Computed values

Within PBEsol, ordered Sr0.25Ca0.75Po in No. 221 (+1.5% biaxial strain in (110), no Poisson relaxation) is found to have a me* of 0.34 m_0.
MgTaVO6 in No. 8 was studied in HSE06 (remark: doubtful), where its me* equals 2.41 m_0.
Within HISS+SOC, CaTl2Se2O8 in R-3m is found to have a me* of 1.18 m_0.
C34H44 in No. 2 (at 3 gigapascals) was studied in vdW-DF2, where its me* equals 2.43 m_0.
W2MoS4Te2 in No. 8 (under uniaxial strain of -2% in the [010] direction) was studied in rev-vdW-DF2, where its me* equals 0.60 m_0.
BaIn2O4 in No. 11 ((100)-plane biaxial strain: -1.6%) was studied in r²SCAN, where its me* equals 0.34 m_0.
Within rVV10, CO2 in No. 60 (at 3 gigapascals) is found to have a me* of 0.75 m_0.
MgCu2SiS4 in Pmn21 (+1% biaxial strain in the (001) plane, other dimensions held) was studied in r²SCAN, where its me* equals 0.27 m_0.
KAuCl4 in No. 15 was studied in r²SCAN (remark: doubtful: the result may have an error that comes from the set-up or the analysis), where its me* equals 6.52 m_0.
TiGeO4 in No. 65 was studied in LDA, where its me* equals 0.56 m_0.
C3IN in No. 11 was studied in r²SCAN, where its me* equals 0.86 m_0.
Within rev-vdW-DF2, C22H12N2O2S in P-1 (at 1 GPa) (remark: doubtful) is found to have a me* of 4.67 m_0.
Within LDA, Pb3O4 in No. 55 (at 9 gigapascals) is found to have a me* of 0.45 m_0.
Within optB88-vdW, Na4CdAs2 in No. 166 ((0001)-plane biaxial strain: +2.4%) (remark: doubtful: the differences between the cells may be largely numerical noise or rounding) is found to have a me* of 0.15 m_0.
Within r²SCAN, ordered Ga0.8Al0.2P0.4As0.6 in No. 44 is found to have a me* of 0.18 m_0.
Cd3Zn3Se5Te in No. 156 ((0001)-plane biaxial strain: +1.6%) was studied in WC, where its me* equals 0.07 m_0.
C8H6I4 in No. 2 (at 4.5 gigapascals) was studied in SCAN, where its me* equals 1.82 m_0.
C5FeO5 in No. 15 ((100)-plane biaxial strain: +2.4%) was studied in rVV10, where its me* equals 4.97 m_0.
Within PBEsol, Ba2ZnO3 in No. 164 is found to have a me* of 0.34 m_0.
Within r2SCAN+D3(BJ), ordered Al0.5In0.25Ga0.25Se0.5S0.5 in No. 1 is found to have a me* of 0.54 m_0.
Within HSE06, CsBiSSe in R3m (+0.8% biaxial strain in the (0001) plane) is found to have a me* of 0.22 m_0.
Be2AsN3 in No. 36 was studied in MVS, where its me* equals 0.53 m_0.
ordered MgHf0.5Zr0.5N2 in No. 10 ((001)-plane biaxial strain: +1%) was studied in rev-vdW-DF2 (remark: doubtful), where its me* equals 0.38 m_0.
Within GLLB-SC, Sr2CN2H2 in No. 164 is found to have a me* of 0.89 m_0.